DFT-HSE06 predicts that Al incorporated on the Si sublattice paired with antisite Si on the N sublattice in beta-silicon nitride (space group P6_3/m) (lowest-energy configuration for each charge state) (remark: the pair may not be bound; its two charges lie on unlike sites or axes; not checked against measurements) has an E(0/-2) - E_VBM of 3.70 eV, a pressure coefficient of the (0/-2) charge transition level with respect to the valence band edge of -13 meV/GPa and a d(E_C − E_T)/dp, 0/-2 level of 27 meV/GPa.
G0W0@r2SCAN + r2SCAN+rVV10 relaxation energies gives Re incorporated on the Ge sublattice in Ge4SeS3 (space group P-1) (ordered alloy, 2i site coordinated by 2 S and 1 Se, mean distance 2.48 Å) (remark: spin-orbit coupling matters here, and is left out; less sure for a partly filled d or f shell; not converged with the cell's size; not checked against measurements) an E(0/-1) - E_VBM of 0.69 eV.
DFT-HSE06 gives Be incorporated on the Ga sublattice paired with Zn incorporated on the Ga sublattice in wurtzite gallium(III) nitride (space group P6_3mc) (lowest-energy configuration for each charge state) (remark: the pair may not be bound; not checked against measurements) an E(-1/-2) - E_VBM of 1.09 eV, a pressure coefficient of the (-1/-2) charge transition level with respect to the valence band edge of -1 meV/GPa and a d(E_C − E_T)/dp, -1/-2 level of 39 meV/GPa.
DFT-HSE06 predicts that Co incorporated on the Nb sublattice in B-niobium(V) oxide (remark: less sure for a partly filled d or f shell; the host's gap is unsure; this method missed its lab check) has an E(+3/-2) - E_VBM of 1.49 eV, an E_CBM - E(+3/-2) of 2.59 eV, an E(-2/-3) - E_VBM of 2.27 eV and an E_CBM - E(-2/-3) of 1.81 eV.
r2SCAN with HSE06 band edges gives Br incorporated on the P sublattice in B3 aluminium phosphide (remark: a charge may not be stable) an E(+2/+1) - E_VBM of 1.90 eV, an E_CBM - E(+2/+1) of 0.39 eV, an E(+1/0) - E_VBM of 2.12 eV and an E_CBM - E(+1/0) of 0.17 eV.
DFT-HSE06 predicts that an adatom of Pt on free-standing monolayer 1T-ZrS2 (remark: at one charge the adatom has sunk in, nearly as a split interstitial; one charge is never the lowest in HSE06 (negative U); such values missed their lab check) has an E(+2/+1) - E_VBM of 0.50 eV, an E_CBM - E(+2/+1) of 1.56 eV and a (+2/+1) charge transition level relative to the vacuum level of -6.61 eV.
DD-r2SCAN predicts that Be incorporated on the Ga sublattice paired with S incorporated on the O sublattice in monoclinic gallium(III) oxide (lowest-energy configuration for each charge state) (remark: not checked against measurements) has an E(+1/-1) - E_VBM of 2.74 eV, a pressure coefficient of the (+1/-1) charge transition level with respect to the valence band edge of 4 meV/GPa and a d(E_C − E_T)/dp, +1/-1 level of 40 meV/GPa.
dielectric-dependent range-separated hybrid r2SCAN gives the P_S defect in freestanding single-layer 2H-WS2 at +2% biaxial strain (remark: depends on the cell's size; a charge is only barely stable; such values missed their lab check) an E(+1/0) - E_VBM of 0.04 eV, an E_CBM - E(+1/0) of 2.38 eV and a (+1/0) charge transition level relative to the vacuum level of -6.28 eV.
DD-RSH-CAM predicts that Mo incorporated on the Sr sublattice in cubic STO (remark: a less sure level; less sure for a partly filled d or f shell) has an E(+2/+1) - E_VBM of 3.03 eV and an E_CBM - E(+2/+1) of 1.23 eV.
DD-r2SCAN gives Tc incorporated on the Ga sublattice in cubic gallium(III) arsenide (net magnetization 1 μB (q = +1), 0 μB (q = 0)) an E(+1/0) - E_VBM of 0.19 eV and an E_CBM - E(+1/0) of 1.15 eV.
DFT-r2SCAN gives S on O's site in rutile SnO2 (space group P42/mnm) (net spin 1 μB at charge +1 and 0 μB at charge 0) (remark: one charge is never the lowest (negative U); this method missed its lab check) an E(+1/0) - E_VBM of 0.35 eV and an E_CBM - E(+1/0) of 1.43 eV.
DFT-HSE06 predicts that N incorporated on the O sublattice in anatase titania (space group I4_1/amd) (net magnetization 0 μB (q = +1), 1 μB (q = 0), metastable geometry for q = +1) (remark: one charge is never the lowest (negative U); a lower electronic state was found; the host itself traps this carrier about as well) has an E(+1/0) - E_VBM of 0.62 eV and an E_CBM - E(+1/0) of 3.06 eV.
r2SCAN+rVV10 on r2SCAN geometries gives Sb_i in a-SiBCN:H (8% H) (averaged over cells with only the lowest-energy site of each counted) (remark: not checked against measurements; the glass is a bond-switching model; the guest binds to a flaw of the glass in some cells; charge or spin leaves the guest in some cells) an E(+3/+1) - E_VBM of 0.47 eV.
HISS predicts that Se on O's site in bixbyite In2O3 (space group Ia-3) (net spin 1 μB at charge +3 and 0 μB at charge +2, in a metastable form at charge +3) (remark: it has rearranged away from the named sites; one charge is never the lowest (negative U); the host itself traps this carrier about as well; this method missed its lab check) has an E(+3/+2) - E_VBM of 0.35 eV and an E_CBM - E(+3/+2) of 3.20 eV.
DD-RSH-CAM gives H incorporated on the Te sublattice in Mg3CdTe4 (space group P-43m) (ordered phase of the alloy) (remark: spin-orbit coupling matters here, and is left out; this method missed its lab check) an E(+1/-1) - E_VBM of 2.28 eV and an E_CBM - E(+1/-1) of 1.08 eV.
DFT-r2SCAN gives Ti incorporated on the Hf sublattice paired with interstitial N in monoclinic hafnia (net magnetization 1 μB (q = 0), 0 μB (q = -1)) (remark: one charge is never the lowest (negative U); this method missed its lab check) an E(0/-1) - E_VBM of 1.80 eV and an E_CBM - E(0/-1) of 2.78 eV.
G0W0@r2SCAN + r2SCAN relaxation energies predicts that C incorporated on the Se sublattice in Zn4SeS3 (space group P-43m) (ordered phase of the alloy) (remark: a charge may not be stable; an unsure finite-size correction; the host's gap may be too narrow; not converged with the cell's size; not checked against measurements) has an E(+4/+3) - E_VBM of 0.35 eV.
r2SCAN+rVV10 + spin-orbit coupling predicts that Hf_Mo with adjacent adsorbed H in monolayer 2H-MoSe2 without substrate (remark: depends on the cell's size; the same atoms are lower as another defect; such values missed their lab check) has an E(+1/0) - E_VBM of -0.25 eV, an E_CBM - E(+1/0) of 1.72 eV and a (+1/0) charge transition level relative to the vacuum level of -5.73 eV.
r2SCAN with HSE06 band edges gives Cd incorporated on the Hf sublattice in HZO (space group P2_1) (ordered phase of the alloy) (remark: a charge may not be stable; the host's gap may be too narrow; the carriers probably lie mostly on the host's atoms) an E(0/-1) - E_VBM of 0.95 eV, an E_CBM - E(0/-1) of 4.76 eV, an E(-1/-2) - E_VBM of 1.13 eV and an E_CBM - E(-1/-2) of 4.58 eV.
DFT-r2SCAN predicts that Hf incorporated on the Ge sublattice paired with N incorporated on the O sublattice in α-quartz germania (space group P3_121) (lowest-energy configuration for each charge state) (remark: the pair may not be bound; not checked against measurements) has an E(+1/0) - E_VBM of 1.31 eV, a pressure coefficient of the (+1/0) charge transition level with respect to the valence band edge of 40 meV/GPa and a d(E_C − E_T)/dp, +1/0 level of 2 meV/GPa.
DFT-HSE06 gives C incorporated on the La sublattice in hexagonal lanthana (space group P-3m1) (net magnetization 1 μB (q = +2), 0 μB (q = +1)) (remark: the same atoms are lower as another defect; the host itself traps this carrier about as well) an E(+2/+1) - E_VBM of 0.64 eV and an E_CBM - E(+2/+1) of 4.60 eV.
DFT-HSE06 predicts that Be on Y's site in rhombohedral YOF (space group R-3m) (remark: a charge may not be stable; the carriers may be the host's own; the host's gap may be too narrow; not checked against measurements) has an E(+3/+2) - E_VBM of 1.11 eV, an E_CBM - E(+3/+2) of 5.53 eV, an E(+2/+1) - E_VBM of 1.14 eV and an E_CBM - E(+2/+1) of 5.50 eV.
DD-r2SCAN gives B incorporated on the Si sublattice paired with Sn incorporated on the Si sublattice in alpha-quartz silicon dioxide (lowest-energy configuration for each charge state) (remark: not checked against measurements) an E(0/-1) - E_VBM of 3.62 eV, a pressure coefficient of the (0/-1) charge transition level with respect to the valence band edge of -2 meV/GPa and a d(E_C − E_T)/dp, 0/-1 level of 131 meV/GPa.
DFT-r2SCAN predicts that interstitial Rh in amorphous Ge2As3Se5 (averaged over cells with only the lowest-energy site of each counted) (remark: not checked against measurements; a learned potential made the glass; the guest binds to a flaw of the glass in some cells; inside a band) has an E(+3/+1) - E_VBM of -0.13 eV.